| Crystal | Symmetry | Theory | Direct absorption onset at α = 1 μm⁻¹ [eV] | Theoretical absorption onset energy minus bandgap [eV] | Direct absorption onset at α = 10 μm⁻¹ [eV] | Direct absorption coefficient at 589 nm [per μm] | Maximum theoretical PV efficiency for a 0.5-micrometer-thick absorber (direct absorption only) [%] |
|---|---|---|---|---|---|---|---|
| C5H2AgN5 | Pna21 | r²SCAN+rVV10 shifted to the HSE06 gap | 3.16 | 0.00 | 3.17 | 0.00 | 3.1 |
| C₁₂H₂₅NO₁₃ | P1, #1 | r²SCAN+rVV10 shifted to the HSE06 gap | 6.37 | 0.05 | 7.24 | 0.00 | 0.0 |
| C₆H₁₈N₂O₆S₂Zn | C2/c, #15 | r²SCAN+rVV10 shifted to the HSE06 gap | 6.44 | 0.10 | 6.52 | 0.00 | 0.0 |
| LiV₂O₆H | C2/c, #15 | r²SCAN shifted to the HSE06 gap | 4.60 | 0.11 | 4.71 | 0.00 | 0.0 |
| Pb(AsF₆)F | P1̄, #2 | r²SCAN+rVV10 shifted to the HSE06 gap | 6.38 | 0.35 | 6.85 | 0.00 | 0.0 |
| Na2VSiO4(CO3) | P21/m | r²SCAN+U shifted to the HSE06 gap | 3.03 | 0.14 | 4.67 | 0.00 | 3.5 |
| MnH₁₀C₈O₁₂ | P1̄, #2 | r²SCAN+U+rVV10 shifted to the HSE06 gap | 4.12 | 0.26 | 4.44 | 0.00 | 0.0 |
| Na₃SbO₄ | P2/c, #13 | r²SCAN shifted to the HSE06 gap | 4.52 | 0.36 | 5.12 | 0.00 | 0.0 |
| CaBi₆O₄(AsO₄)₄ | P1̄, #2 | r²SCAN shifted to the HSE06 gap | 4.85 | 0.10 | 5.07 | 0.00 | 0.0 |
| C₂₄H₂₈F₁₀N₂O₆ | P1̄, #2 | r²SCAN+rVV10 shifted to the HSE06 gap | 4.96 | 0.49 | 5.10 | 0.00 | 0.0 |
| Sr₃In₂(PO₄)₄ | P2₁/c, #14 | r²SCAN shifted to the HSE06 gap | 6.73 | 0.83 | 7.41 | 0.00 | 0.0 |
| C10H14F3NO3S | P21 | r²SCAN+rVV10 shifted to the HSE06 gap | 4.10 | 0.06 | 5.38 | 0.00 | 0.0 |